First-principles data

Q: What does HSE12s give for a thin (100)-oriented layer of AlIr4 (parent-cubic {310} orientation, thickness of about 9 Å, with replacement of the outermost iridium by platinum)?
A: The density of electronic states g(E) within roughly 0.2 eV on either side of the Fermi level is 0.539 states/eV per atom.